DFT results

tetragonal PaCu4Si3 (space group P4/mmm, no. 123) was studied in r2SCAN, where its density of states at the Fermi level with spin-orbit coupling equals 0.48 per eV per atom.
Within r2SCAN, rhombohedral Mg2Pd4AuTe (space group R-3m, no. 166) is found to have a density of states at the Fermi level with spin-orbit coupling of 0.29 per eV per atom.
Within r2SCAN, monoclinic Ni2FeTe2 (space group P21/m, no. 11) is found to have a density of states at the Fermi level with spin-orbit coupling of 0.45 per eV per atom.
Within r2SCAN, orthorhombic IrAlSi (space group Pmn21, no. 31) is found to have a density of states at the Fermi level with spin-orbit coupling of 0.29 per eV per atom and an E_coh with spin-orbit coupling of 5.59 eV/atom.